Simulation summary

[PBEsol on HSE06 geometries] wurtzite GaN, (Vac_N + Fe_Ga) complex, charge 0, spin 2, about Cs symmetry, nucleus: Ga with 3 N at 1.94 Å, 3.08 Å from the atom with the most spin (remark: the isotropic part lacks core polarization): isotropic ⁶⁹Ga hyperfine coupling a = 19.3 MHz, axial ⁶⁹Ga hyperfine coupling b (A∥ = a + 2b) = 1.48 MHz